Calculations on RbAgC<sub>2</sub> in P4<sub>2</sub>/mmc, tetragonal with DFT-PBEsol yield a volume of 27 Å³ per atom.
With DFT-r2SCAN, we obtain for Zr<sub>3</sub>GaC in Cmcm, orthorhombic a density of 6.620 g/cm³, a mean distance to the nearest neighbour of 2.418 Å, a lattice constant a of 3.424 Å, a lattice constant b of 11.54 Å, a lattice constant c of 9.028 Å and a mean distance from C to its 6 nearest neighbours of 2.312 Å.
Calculations on TiZnMg<sub>2</sub> in P4/mmm, tetragonal with DFT-PBEsol yield a formation energy of 0.0 eV per atom.
Calculations on ordered Si<sub>0.5</sub>Ge<sub>0.5</sub>S<sub>2</sub> in I-4, tetragonal (superlattice with 1/1 periodicity) with PET-OMat-S (machine-learned potential) yield a volume of 24 Å³ per atom.